Simulation summary

Within GFN1-xTB (tight binding), In6P4SbAs [Cm, No. 8] is found to have a K0 of 62 GPa. MoSSe [P-6m2, No. 187] (-2% biaxial strain in the (0001) plane) was studied in MACE-MPA-0+D3(BJ) (machine-learned potential), where its E_strained − E_unstrained equals 14.13 meV/atom and its average in-plane stress (tensile positive) equals -6.194 GPa. Within DFT (r2SCAN), intermetallic Y2PtZn [P4/mmm, No. 123] (+0.5% biaxial strain in the (001) plane) (remark: without LO-TO splitting) is found to have a highest optical phonon frequency at Γ of 188 cm⁻¹. Within DFT-PBEsol, MgZnO2 (magnesium zinc oxide) [P3m1, No. 156] (+1.5% uniaxial strain along [11-20]) is found to have a wavenumber of the lowest-lying optical phonon at the Brillouin zone centre (negative if imaginary) of 130.3 cm⁻¹, an average high-frequency dielectric constant of 3.817 and a long-wavelength refractive index n∞ averaged over polarisation directions of 1.954. Within DFT-PBEsol, GdBi [Fm-3m] (+1.6% biaxial strain in the (111) plane, other dimensions held) is found to have a largest on-site spin moment of 6.777 μB, an E_strained − E_unstrained of 5.426 meV/atom and an average in-plane stress (tensile positive) of 1.869 GPa. ZnCaSi2O6 clinopyroxene (+0.75% shear strain between [100] and [010]) was studied in rigid-ion Morse (force field), where its E_strained − E_unstrained equals 0.096 meV/atom and its τ equals 0.369 GPa. Sc2Al3GaN6 (scandium aluminum gallium nitride) [P4mm, No. 99] was studied in DFT-PBE, where its effective mass of electrons equals 0.24 mₑ. Within PBE+U, Li7Cr5O12 (lithium chromium oxide) [C2/m, No. 12] is found to have an atomic volume of 9 Å3/atom.